At the r²SCAN level, SmMgIn in No. 189 shows an average on-site force constant of Sm of 78 N/m, an average on-site force constant of Mg of 62 N/m and an average on-site force constant of In of 86 N/m.
According to r²SCAN, CaBi<sub>2</sub>TiO<sub>6</sub> in No. 146 has an average on-site force constant of Ca of 168 N/m, an average on-site force constant of Bi of 180 N/m, an average on-site force constant of Ti of 331 N/m and an average on-site force constant of O of 151 N/m.
At the r2SCAN+rVV10 level, Cs3SbS3 in P213 shows an average on-site force constant of Cs of 29 N/m, an average on-site force constant of Sb of 182 N/m and an average on-site force constant of S of 80 N/m.
At the r²SCAN level, Sr<sub>2</sub>CaTeO<sub>6</sub> in No. 148 shows an average on-site force constant of Sr of 97 N/m, an average on-site force constant of Ca of 186 N/m, an average on-site force constant of Te of 776 N/m and an average on-site force constant of O of 200 N/m.
At the r2SCAN+rVV10 level, RbCaSb in No. 129 shows an average on-site force constant of Rb of 19 N/m, an average on-site force constant of Ca of 72 N/m and an average on-site force constant of Sb of 67 N/m.
At the r2SCAN+rVV10 level, AgCuInGaTe4 in I-4 shows an average on-site force constant of Ag of 56 N/m, an average on-site force constant of Cu of 66 N/m, an average on-site force constant of In of 112 N/m, an average on-site force constant of Ga of 124 N/m and an average on-site force constant of Te of 121 N/m.
According to r2SCAN+rVV10, ordered MnSe<sub>1.5</sub>S<sub>0.5</sub> in No. 6 has an average on-site force constant of Mn of 172 N/m, an average on-site force constant of Se of 111 N/m and an average on-site force constant of S of 118 N/m.
At the r²SCAN level, EuMoO4 in I41/a shows an average on-site force constant of Eu of 116 N/m, an average on-site force constant of Mo of 801 N/m and an average on-site force constant of O of 205 N/m.
At the r²SCAN level, MgRh2SnO6 in R3 shows an average on-site force constant of Mg of 160 N/m, an average on-site force constant of Rh of 474 N/m, an average on-site force constant of Sn of 401 N/m and an average on-site force constant of O of 241 N/m.
At the r2SCAN+U level, Ba<sub>4</sub>FeTaO<sub>8</sub> in No. 65 shows an average on-site force constant of Ba of 112 N/m, an average on-site force constant of Fe of 197 N/m, an average on-site force constant of Ta of 475 N/m and an average on-site force constant of O of 146 N/m.
At the r2SCAN+rVV10 level, InGa2As3 in Cc shows an average on-site force constant of In of 142 N/m, an average on-site force constant of Ga of 148 N/m and an average on-site force constant of As of 172 N/m.
According to r2SCAN+rVV10, ordered Ga<sub>0.75</sub>Al<sub>0.25</sub>Se in No. 186 has an average on-site force constant of Ga of 153 N/m, an average on-site force constant of Al of 159 N/m and an average on-site force constant of Se of 133 N/m.
According to r2SCAN+rVV10, silver indium telluride (AgInTe<sub>2</sub>) in No. 115 has an average on-site force constant of Ag of 54 N/m, an average on-site force constant of In of 109 N/m and an average on-site force constant of Te of 107 N/m.
According to r²SCAN, Li4Ga3Si3O12Br in P-43n has an average on-site force constant of Li of 55 N/m, an average on-site force constant of Ga of 411 N/m, an average on-site force constant of Si of 753 N/m, an average on-site force constant of O of 329 N/m and an average on-site force constant of Br of 32 N/m.
According to r²SCAN, YAu<sub>2</sub> in No. 139 has an average on-site force constant of Y of 127 N/m and an average on-site force constant of Au of 70 N/m.
According to r²SCAN, LiGaAs2O7 in C2 has an average on-site force constant of Li of 44 N/m, an average on-site force constant of Ga of 270 N/m, an average on-site force constant of As of 781 N/m and an average on-site force constant of O of 292 N/m.
At the r2SCAN+rVV10 level, Ba2AuTe2F2 in P-4m2 shows an average on-site force constant of Ba of 78 N/m, an average on-site force constant of Au of 80 N/m, an average on-site force constant of Te of 87 N/m and an average on-site force constant of F of 50 N/m.
At the r²SCAN level, Ca<sub>2</sub>RhZrO<sub>6</sub> in No. 14 shows an average on-site force constant of Ca of 106 N/m, an average on-site force constant of Rh of 545 N/m, an average on-site force constant of Zr of 300 N/m and an average on-site force constant of O of 175 N/m.
At the r²SCAN level, cubic Ti<sub>3</sub>Sb shows an average on-site force constant of Ti of 118 N/m and an average on-site force constant of Sb of 142 N/m.
According to r2SCAN+U, PbNi(SeO<sub>3</sub>)<sub>2</sub> in No. 36 has an average on-site force constant of Pb of 76 N/m, an average on-site force constant of Ni of 175 N/m, an average on-site force constant of Se of 535 N/m and an average on-site force constant of O of 214 N/m.
At the r²SCAN level, TaVO5 in P21/c shows an average on-site force constant of Ta of 464 N/m, an average on-site force constant of V of 792 N/m and an average on-site force constant of O of 246 N/m.
According to r²SCAN, ordered LiTa<sub>0.75</sub>Nb<sub>0.25</sub>O<sub>3</sub> in No. 146 has an average on-site force constant of Li of 49 N/m, an average on-site force constant of Ta of 525 N/m, an average on-site force constant of Nb of 491 N/m and an average on-site force constant of O of 227 N/m.
At the r²SCAN level, SrLa<sub>2</sub>Ta<sub>2</sub>N<sub>6</sub> in No. 139 shows an average on-site force constant of Sr of 109 N/m, an average on-site force constant of La of 160 N/m, an average on-site force constant of Ta of 461 N/m and an average on-site force constant of N of 199 N/m.
At the r²SCAN level, Sc<sub>3</sub>SnS<sub>6</sub> in No. 148 shows an average on-site force constant of Sc of 125 N/m, an average on-site force constant of Sn of 140 N/m and an average on-site force constant of S of 111 N/m.